First-principles data

Na<sub>2</sub>TlPS<sub>4</sub> (I-42m, no. 121), neutral V<sub>Na</sub>, 32-atom cell, from the pure elements
functional: SevenNet-l3i5 (machine-learned potential)
formation energy: 2.15 eV